Task: estimate the r²SCAN result for MnLa3Si5 (space group Imma).
Answer: shear modulus 52 GPa and Young's modulus 129 GPa

Task: estimate the r2SCAN+U+rVV10 result for InPt2Co15Ag15SbO38 (space group P3).
Answer: shear modulus 42 GPa and Young's modulus 113 GPa

Q: What does r2SCAN+rVV10 give for AgBa4LiNa2Te4F4 (space group P222)?
A: The shear modulus is 21 GPa and the Young's modulus is 53 GPa.

Q: What does r²SCAN give for Hf3ZrO8 (space group P1)?
A: The shear modulus is 115 GPa and the Young's modulus is 294 GPa.

Task: estimate the r2SCAN+rVV10 result for NaMgGeSe3 (space group C2/m).
Answer: shear modulus 22 GPa and Young's modulus 55 GPa

Q: What does r²SCAN give for CuGePSe (space group Pca21)?
A: The shear modulus is 41 GPa and the Young's modulus is 105 GPa.

Q: What does r2SCAN+rVV10 give for PdCO3 (space group Pnma)?
A: The shear modulus is 23 GPa and the Young's modulus is 60 GPa.

Q: What does r²SCAN give for ordered Ge0.5Si0.5O2 (space group P21)?
A: The shear modulus is 32 GPa and the Young's modulus is 60 GPa.

Task: estimate the r²SCAN result for Cu3Pt2Mn2 (space group C2/m).
Answer: shear modulus 60 GPa and Young's modulus 161 GPa

Q: What does r²SCAN give for AcN2 (space group P3121)?
A: The shear modulus is 47 GPa and the Young's modulus is 123 GPa.

Q: What does r²SCAN give for NbAg3S4 (space group Pmn21)?
A: The shear modulus is 9 GPa and the Young's modulus is 27 GPa.

Q: What does r2SCAN+rVV10 give for Sn3Cu4Sb (space group P-6m2)?
A: The shear modulus is 38 GPa and the Young's modulus is 100 GPa.

Q: What does r²SCAN give for IrNb3B4 (space group P-6m2)?
A: The shear modulus is 153 GPa and the Young's modulus is 388 GPa.

Task: estimate the r2SCAN+rVV10 result for Lu2O2Se (space group P63/mmc).
Answer: shear modulus 74 GPa and Young's modulus 186 GPa

Q: What does GGA-PBEsol give for CuIr4B3 (space group I4/mcm)?
A: The shear modulus is 45 GPa and the Young's modulus is 129 GPa.

Q: What does r²SCAN give for RbCsTe2O2F10 (space group P1)?
A: The shear modulus is 7 GPa and the Young's modulus is 18 GPa.

Q: What does r²SCAN give for Sc3GeSi4 (space group Amm2)?
A: The shear modulus is 69 GPa and the Young's modulus is 167 GPa.

Task: estimate the GGA-PBEsol result for CdAg3Na8 (space group P422).
Answer: shear modulus 9 GPa and Young's modulus 23 GPa

Task: estimate the r²SCAN result for CuNi3Si8 (space group Pm-3m).
Answer: shear modulus 38 GPa and Young's modulus 106 GPa

Task: estimate the r²SCAN result for Bi6SeO12 (space group R-3).
Answer: shear modulus 18 GPa and Young's modulus 49 GPa

Q: What does r²SCAN give for BiSc3B4O12 (space group R32)?
A: The shear modulus is 56 GPa and the Young's modulus is 151 GPa.

Q: What does r²SCAN give for PtNa2O2 (space group Immm)?
A: The shear modulus is 31 GPa and the Young's modulus is 83 GPa.

Task: estimate the r²SCAN result for AlTeI (space group Pnma).
Answer: shear modulus 9 GPa and Young's modulus 21 GPa

Task: estimate the r2SCAN+rVV10 result for Sn7Sr9K8HCl38F (space group P1).
Answer: shear modulus 13 GPa and Young's modulus 34 GPa

Q: What does r2SCAN+rVV10 give for Y2O2(SO4) (space group C2/c)?
A: The shear modulus is 56 GPa and the Young's modulus is 147 GPa.

Task: estimate the r2SCAN+D4 result for YLu2C (space group R-3m).
Answer: shear modulus 42 GPa and Young's modulus 104 GPa

Q: What does r²SCAN give for TiClF3 (space group I41/a)?
A: The shear modulus is 3 GPa and the Young's modulus is 9 GPa.

Q: What does r²SCAN give for TlGa2N3 (space group Cmc21)?
A: The shear modulus is 83 GPa and the Young's modulus is 214 GPa.

Q: What does r²SCAN give for NiScEr (space group P-62m)?
A: The shear modulus is 21 GPa and the Young's modulus is 58 GPa.

Q: What does r2SCAN+U give for Ni4Bi7AsO24 (space group P2/c)?
A: The shear modulus is 69 GPa and the Young's modulus is 180 GPa.

Task: estimate the r2SCAN+U result for rutile MoO2 (space group P42/mnm).
Answer: shear modulus 99 GPa and Young's modulus 263 GPa

Q: What does r2SCAN+rVV10 give for Y4As2S3 (space group P-3m1)?
A: The shear modulus is 22 GPa and the Young's modulus is 56 GPa.